Crystal	Space group	Case	Theory	Remark	Result
MoO12Re3	P4/mmm	-	r2SCAN meta-GGA	doubtful: it includes the strain energy of another functional's geometry	formation energy -1.83 eV atom⁻¹
Mo4SeTe7	P3m1	+0.5% uniaxial strain along [1-100]	rev-vdW-DF2	-	V/N 25.0 Å³/atom